Simulation summary

RPBE on r²SCAN geometries predicts that Ir migration by the vacancy mechanism in NbC in Fm-3m (on Nb's site, paired with a vacancy of Nb) (remark: the same calculation in r2SCAN missed its lab check; the ideal crystal is unstable in this method) has an activation energy of diffusion at a fixed vacancy concentration of 3.69 eV.

PBEsol ΔSCF on r²SCAN+rVV10 geometries predicts that a Si atom (in H7NSi3; bonded to 2 H and N, and to N of the surface; one of 2 alike) of reacted trisilylamine (split into H7NSi3 (on N) and 2 × H (on Al)) on clean AlN(10-10) surface (coverage 1.08 per nm²) (remark: its lab check passed, but had no case like this; other products may be lower) has a core-level Si 2p3/2 binding energy (from the vacuum level of the adsorbate-free surface, calibrated to one measured line) of 106.48 eV.

harmonic transition-state theory on r²SCAN+rVV10//rev-vdW-DF2 predicts that the reaction Cu(P(CH3)3)(acac)* + H* → Cu(P(CH3)3)* + Hacac* on Al/Cu-terminated η2-CuAl(001) (axes b < c < a) (Hacac: acetylacetone (enol), acac: acetylacetonate) (remark: the same calculation in rev-vdW-DF2 missed its lab check on barriers; the path's real top is probably higher; only an estimate, as no saddle converged) has a log10 of the forward rate constant in s⁻¹ (200 °C, per site at unit coverages) of -3.7, a log10 of the forward rate constant in s⁻¹ (300 °C, per site at unit coverages) of -0.8, a log10 of the forward rate constant in s⁻¹ (400 °C, per site at unit coverages) of 1.3 and a log10 of the backward rate constant in s⁻¹ (300 °C, per site at unit coverages) of -0.6.

HISS predicts that an As vacancy with added H near the Al2O3/In-terminated InAs(001) interface (2.0 Å into the InAs from interface 1, the upper cation-terminated (001) face of InAs against Al2O3) (remark: one site in one model; shallow levels aren't counted; includes a wider rearrangement of the stack; its depth differs with its charge) has a stable charge across the gap of InAs of 2 e.

TASK on r²SCAN geometries predicts that rutile GeO2 (P42/mnm) with a 2.08% Si fraction on the Ge sublattice (7.5×10²⁰ cm⁻³) (periodic array of neutral dopants, at the undoped r2SCAN lattice, no spin-orbit coupling) (remark: not checked against measurements) has a dopant scattering potential for electrons (rms matrix element times cell volume, between states 0.62 Å⁻¹ apart and 1.07 eV from the band edge) of 45 eV Å³.

PBEsol on rescaled r²SCAN geometries predicts that a freestanding 1.75-nm-thick (001)-oriented thin film of TiSi in #62 (28 atomic layers, both faces Si/Ti-terminated and cut 1.13 Å above the next Si/Ti layer) (remark: this method missed its lab check on elements' work functions) has a work function of 3.97 eV.

r²SCAN on HSE06 geometries gives Pt substituting for Ge in rutile GeO2 in #136 (charge +1, spin 1/2, about D2h symmetry, nucleus: Ge with 6 O at 1.85 to 1.92 Å, 3.48 Å from the atom with the most spin, mean of 4 alike) a quadrupole coupling eQVzz/h of ⁷³Ge of 14.6 MHz and a net spin on the atom (in its Voronoi cell) of -0.002 electrons.

hybrid DFT (HSE06) gives a Ti interstitial defect in ordered GeSe0.75S0.25 in #2 (an ordered alloy) (remark: a lower state may be missing; less sure for a partly filled d or f shell; a charge may not be stable; this method missed its lab check) a transition level above valence band (-1/-2) of 1.46 eV and a transition level below conduction band (-1/-2) of 0.00 eV.

hybrid DFT (HSE06) predicts that a pair made of Al substituting for Hf and Ta substituting for Hf in ordered Hf0.5Zr0.5O2 in #7 (polar orthorhombic phase, Hf and Zr in alternate (001) planes, charge -1, spin 1/2, about C1 symmetry, nucleus: Al with 6 O at 1.89 to 2.12 Å, part of the defect, 3.75 Å from the atom with the most spin) has a quadrupole coupling eQVzz/h of ²⁷Al of 2.57 MHz, a field-gradient asymmetry η of 0.57 and a net spin on the atom (in its Voronoi cell) of 0.000 electrons.

RPBE on rescaled r²SCAN geometries gives the C-O pair (interstitial C and interstitial O) in Co in Fm-3m (108-site supercell) (remark: not checked against measurements) a binding energy (of the most stable configuration found, positive if they attract) of -0.027 eV.

G₀W₀@r²SCAN + r²SCAN+rVV10 relaxation energies predicts that Ge on Sb's site in stibnite Sb2S3 in Pnma (on the 4c site with 5 S neighbours at a mean 2.70 Å) (remark: not converged with the cell's size; not checked against measurements) has a transition level above valence band (+1/-1) of 0.71 eV.

HSE06 on r²SCAN geometries predicts that an O atom (bonded to 4 Zn; 3.59 Å from the defect) at an O vacancy holding one H (charge +1; as H on metal; the missing O was bonded to 1 In and 3 Zn; nearest metals Zn at 2.0 Å, Zn at 2.2 Å, In at 2.6 Å, Zn at 2.7 Å and Zn at 3.2 Å) in amorphous In-Zn oxide (In:Zn = 1:5) (remark: such values missed their lab check; a learned potential made the glass; the sign means little, as η is near 1) has a quadrupole coupling C_Q of ¹⁷O of -1.43 MHz.